{"formula": "CoNi4Sn", "sg": "No. 12", "xc": "GGA-PBEsol", "⟨d_NN⟩ (Co site, 12-fold coordination) [Å]": 2.523}
{"formula": "AlCo2Cu5", "sg": "No. 12", "xc": "GGA-PBEsol", "⟨d_NN⟩ (Co site, 12-fold coordination) [Å]": 2.521}
{"formula": "Mo5Co", "sg": "C2/m", "xc": "r²SCAN", "⟨d_NN⟩ (Co site, 12-fold coordination) [Å]": 2.688}
{"formula": "AgCo8NiPt2", "sg": "No. 10", "xc": "GGA-PBEsol", "⟨d_NN⟩ (Co site, 12-fold coordination) [Å]": 2.551}
{"formula": "Co6FeMn5", "sg": "No. 12", "xc": "GGA-PBEsol", "remark": "doubtful", "⟨d_NN⟩ (Co site, 12-fold coordination) [Å]": 2.428}
{"formula": "CoLa2NiRu2", "sg": "No. 12", "xc": "r²SCAN", "⟨d_NN⟩ (Co site, 12-fold coordination) [Å]": 2.898}
{"formula": "Co4Ni5Pt", "sg": "No. 12", "xc": "GGA-PBEsol", "⟨d_NN⟩ (Co site, 12-fold coordination) [Å]": 2.487}
{"formula": "AgCoCu2", "sg": "No. 10", "xc": "GGA-PBEsol", "⟨d_NN⟩ (Co site, 12-fold coordination) [Å]": 2.611}
{"formula": "Co5Fe2Ni3", "sg": "No. 12", "xc": "GGA-PBEsol", "⟨d_NN⟩ (Co site, 12-fold coordination) [Å]": 2.458}
{"formula": "CoZn13", "sg": "No. 12", "xc": "GGA-PBEsol", "⟨d_NN⟩ (Co site, 12-fold coordination) [Å]": 2.534}
{"formula": "Co7Ni3", "sg": "No. 12", "xc": "r²SCAN", "⟨d_NN⟩ (Co site, 12-fold coordination) [Å]": 2.471}
{"formula": "Pd2Co3In2", "sg": "C2/m", "xc": "GGA-PBEsol", "⟨d_NN⟩ (Co site, 12-fold coordination) [Å]": 2.742}
{"formula": "CoCu11", "sg": "C2/m", "xc": "r²SCAN", "⟨d_NN⟩ (Co site, 12-fold coordination) [Å]": 2.533}